| formula | symmetry | system | method | remark | result |
|---|---|---|---|---|---|
| alpha-vanadyl sulfate | - | - | r2SCAN+U | - | energy advantage of parallel spin alignment over the best alternative arrangement 1 meV per magnetic atom |
| (211)-oriented half-Heusler LiCdSb surface | - | - | r2SCAN | - | surface energy γ 0.5 J/m2 |
| CuCdAl3Sb2Te3 | Imm2 | - | r2SCAN+rVV10 | - | E$_{f}$ -0.3 eV atom⁻¹ |
| tetragonal YPt$_{2}$Be$_{2}$ | No. 139 | - | LDA | - | incompressibility 149 GPa |
| cubic MnPo | No. 216 | temperature: 300 | r2SCAN+rVV10 | without scattering by spins | highest principal lattice thermal conductivity (LTC) at 300 K from an r2SCAN phonon BTE calculation 4.29 W m⁻¹ K⁻¹; r2SCAN-BTE orientationally averaged lattice thermal conductivity at 300 K in the isotopically pure limit 4.29 W m⁻¹ K⁻¹; κ$_{L}$ along a at 300 K (BTE, r2SCAN) 4.29 W m⁻¹ K⁻¹; b-axis lattice thermal conductivity at 300 K from the Boltzmann transport equation with r2SCAN 4.29 W m⁻¹ K⁻¹; lattice thermal conductivity along the c axis at 300 K (BTE, r2SCAN) 4.29 W m⁻¹ K⁻¹ |
| trigonal ordered Ba$_{0.5}$Sr$_{0.5}$Si$_{2}$ | No. 164 | - | r2SCAN, from the optical spectrum | - | ω$_{p}$,intra 3.04 eV |
| RbSnGe2As3 | Pnma | temperature: 300, bands: hse06, carriers: holes, doping: 19 | perturbation theory (r2SCAN) | - | high-frequency dielectric constant used as input to AMSET 9.1 |
| orthorhombic BiTiTaO$_{6}$ | No. 33 | - | HSEsol | - | net spin moment 0.0 Bohr magnetons per atom |